[PBEsol] Ta4WC5 [C2/m], (100) surface, 9.0 Å film: surface energy σ = 3.46 J/m2
[WC] Sn₃La₆O₂ [I4/mmm], (1 0 1) surface, 14.3 Å thick layer (remark: doubtful: it includes the strain energy of another functional's geometry): surface energy σ = 0.83 J/m2
[PET-MAD-S 1.6 (machine-learned potential)] Cu₃TlS₂ [C2/m], (1 1 0) surface, 10.9 Å thick layer: surface energy σ = 0.37 J/m2
[r²SCAN] VBa₂O₄ [I4/mmm], (0 0 1) surface, 19.9 Å thick layer: surface energy σ = 0.36 J/m2
[rigid-ion Morse (force field)] SnLi₂O₃ [Cmc2₁], (1 0 0) surface, 10.1 Å thick layer: surface energy σ = 0.70 J/m2
[PBEsol] InAuPd₄ [C2/m], (0 1 0) surface, 5.9 Å thick layer: surface energy σ = 1.72 J/m2
[optB86b-vdW] NbScSi [P4/nmm], (1 0 0) surface, 5.8 Å thick layer (remark: doubtful: it includes the strain energy of another functional's geometry): surface energy σ = 2.22 J/m2
[r²SCAN] Lu2O3 [R-3c], (0001) surface, 7.4 Å film: surface energy σ = 1.74 J/m2